DFT results

Calculations on the 10 non-hydroxyl O atoms (those within 4 Å of the defect) at interstitial H (charge -1; as a hydroxyl; nearest metals Ga at 2.5 Å, Zn at 2.5 Å, Zn at 2.5 Å, Ga at 3.0 Å and Ga at 3.0 Å) in amorphous gallium zinc oxide with an atomic Ga:Zn ratio of 2:1 with r2SCAN (remark: not checked against measurements; a learned potential made the glass; metals trap two of the electrons; includes a lasting rearrangement of the glass; without the cell's charged background, about 0.2 eV higher per unit of positive charge) yield an average defect-induced change in the initial-state O 1s binding energy of the same atoms of -0.02 eV.
Calculations on a defect pair of an Al vacancy defect and an interstitial N atom (v_Al–Nᵢ) in Al₃Nb (space group I4/mmm, no. 139) (empty 2b Al site, TiAl3-type (D0_22) structure) with r2SCAN yield a relaxation volume in a 256-site supercell of 2.8 Å³, a shortest defect–Al distance of 1.98 angstrom, a separation between the N defect and the vacancy center of 1.93 angstrom and a Bader charge on the N point-defect atom of -2.23 e.
Calculations on a defect pair of a substitutional Si impurity at the Ga site and a substitutional Cd impurity at the Ga site (SiGa–CdGa) in GaN (charge 0, C1 symmetry, local vibrational mode: the 3rd highest of 10 found about its light atoms, mainly a stretch of N-Si) with r2SCAN (remark: the defect has a further local mode, which wasn't calculated; may lie within the host's longitudinal optical band) yield a vibrational frequency in the harmonic approximation of 770 cm^-1, a wavenumber ν̃ in the harmonic approximation (Si-30 replacing Si-28 on the defect's Si site) of 766 cm^-1 and a ν̃_harm (¹⁴N → ¹⁵N at an N 1.78 Å from the defect Si) of 756 cm^-1.
Calculations on an O vacancy with added 2 H near the interface of HfO2/SiO2 on Si(001) (0.1 Å into amorphous SiO₂ from interface 1, the upper Si(001) face against SiO₂) with HSE06 (remark: one site in one model; shallow levels aren't counted) yield a stable charge state throughout the Si band gap of 0.00 e.
With HSE06, we obtain for a substitutional Pt impurity at the C site (PtC) in Si₂CN₄ (space group Aea2, no. 41) (remark: spin-orbit coupling matters here, and is left out; less sure for a partly filled d or f shell; the carriers may be the host's own; a charge may not be stable; the host's gap may be too narrow) a (2−/3−) thermodynamic transition level above the valence band edge of 4.72 eV, a (2−/3−) thermodynamic transition level below the conduction band edge of 1.06 eV, a (3−/4−) thermodynamic transition level above the valence band edge of 5.41 eV and a (3−/4−) thermodynamic transition level below the conduction band edge of 0.37 eV.
With DD-r2SCAN, we obtain for a defect pair of a substitutional Ga impurity at the Hf site and a substitutional C impurity at the O site (GaHf–CO) in ordered Hf₀.₅Zr₀.₅O₂ (space group Pc, no. 7) (ordered alloy, lowest-energy configuration for each charge state) (remark: not checked against measurements) a charge-state +1 relaxation volume, Fermi level pinned to the valence band edge of 3.1 Å³, a relaxation volume for q = +1, E_F at the CBM of 5.3 Å³, a dE_f/dε_∥ ((001) biaxial strain, tension positive, charge state +1, E_F = E_VBM) of 35 meV/% and a strain coefficient of the formation energy for uniaxial stress along [100], tension positive, charge state q = +1, E_F = VBM of -23 meV/%.
With r2SCAN molecular dynamics, we obtain for the recoil ejection of Si(CH3)3 from the surface of α-cristobalite SiO₂(101) with trimethylsiloxy and OH coverages of 2.4 and 2.4 nm⁻² (one run with Si(CH₃)₃ recoiling as a unit at an initial 9.128 eV along the outward normal, bound to the surface by 1 Si–O bond, its Si starting 2.25 Å below the uppermost atom, 1.63 nm² supercell at 0 K) a backward pull on the Si(CH₃)₃ unit 11.8 fs into the trajectory of 4.24 eV/Å, a backward pull on the Si(CH₃)₃ unit 23.8 fs into the trajectory of 3.84 eV/Å, a backward pull on the Si(CH₃)₃ unit 37.3 fs into the trajectory of 2.91 eV/Å, a backward pull on the Si(CH₃)₃ unit 55.3 fs into the trajectory of 1.79 eV/Å, a backward pull on the Si(CH₃)₃ unit 74.8 fs into the trajectory of 0.98 eV/Å and a backward pull on the Si(CH₃)₃ unit 98.8 fs into the trajectory of 0.44 eV/Å.
Calculations on Si₂H₆ on the Ni/Si-terminated NiSi(010) surface (b < a < c setting) with r2SCAN+rVV10//rev-vdW-DF2 (remark: the same calculation in rev-vdW-DF2 missed its lab check on binding energies; an adsorbate has partly split) yield a free energy of adsorption with harmonic vibrational contributions at 200 °C and 10 Pa of -0.45 eV, a free energy of adsorption with harmonic vibrational contributions at 300 °C and 10 Pa of -0.18 eV and a free energy of adsorption with harmonic vibrational contributions at 400 °C and 10 Pa of 0.09 eV.